DFT results

With r²SCAN+rVV10, we obtain for trigonal MoZr₂Se₃Te₃ in P3m1, no. 156 a density ρ of 6.281 g cm⁻³, a ⟨dNN⟩ of 2.730 Å, a unit cell dimension a of 3.748 Å, a unit-cell edge length c of 19.52 Å and an average distance from the Zr site to its 6 nearest neighbors of 2.732 Å. Calculations on orthorhombic Sc₃In₅ in Cmmm, no. 65 with HSE06 yield a lowest optical-branch frequency at the BZ center (negative for an imaginary mode) of 54.93 cm-1. With r2SCAN, we obtain for orthorhombic Nb₂VNi in Ama2, no. 40 (under uniaxial strain of +1.6% in the [010] direction) a mean density of states in a window of roughly ±0.2 eV centred on EF of 1.289 states/eV per atom, a total energy per atom referenced to zero strain of 2.500 meV per atom and an axial stress under uniaxial loading (tensile positive) of 3.211 GPa. With PBEsol, we obtain for Ta2NbB4 in Immm a density ρ of 11.56 g cm⁻³, a ⟨dNN⟩ of 2.060 Å, a unit cell dimension a of 3.125 Å, a lattice parameter b of 3.276 Å, a unit-cell edge length c of 13.98 Å and an average distance from the Ta site to its 6 nearest neighbors of 2.368 Å.